Calculated properties

- Sn on Ga's site with added H near the interface of amorphous Al2O3 on amorphous InGa3Zn2O8, 0.7 Å into the amorphous InGa3Zn2O8 from interface 1: HSE06 (remark: one site in one model; a metastable level; the glass itself may hold the carrier; this method missed its lab check) transition level above valence band of amorphous InGa3Zn2O8 (+1/0) 1.99 eV
- O vacancy near the amorphous HfO2/amorphous InGa3Zn2O8 interface, 5.5 Å into the amorphous HfO2 from interface 2, at a site bonded to 4 Hf: r²SCAN (remark: one site in one model; one charge is only metastable; a nearby site is lower; a lower state of another sort isn't counted; a lower structure may be missing; the same calculation in HSE06 missed its lab check) transition level above valence band of amorphous InGa3Zn2O8 (+2/+1) 2.24 eV